{"formula": "α-cristobalite SiO2(101) with 4.9 single silanols per nm²", "case": "gain peak (mostly the O-H stretch of weakly hydrogen-bonded OH bonded to Si) in the infrared difference spectrum (after less before, reacting groups only, field normal to the surface, 20 cm-1 line width) of the step O-H* + HfCl4 → O-HfCl3* + HCl, 1.6 nm² cell", "xc": "r²SCAN+rVV10", "remark": "such values missed their lab check in r2SCAN+rVV10; the product may have lower forms", "harmonic wavenumber [cm-1]": 3777}